Computed values

1. monoclinic (P21/c) Hf0.5Zr0.5O2 with Tb on 6.25% of the cation sites and compensating vacancies on 1.56% of the O sites, stress-free, one quasi-random Hf15Zr15Tb2O63 cell: r2SCAN+rVV10 average Bader charge of Tb 2.20 e, average Bader charge of Hf 2.72 e, average Bader charge of Zr 2.68 e, average Bader charge of O -1.35 e
2. monoclinic (P21/c) ZrO2 with Tb on 18.8% of the cation sites and compensating vacancies on 4.69% of the O sites, stress-free, one quasi-random Zr26Tb6O61 cell: r2SCAN+rVV10 average Bader charge of Tb 2.20 e, average Bader charge of Zr 2.67 e, average Bader charge of O -1.35 e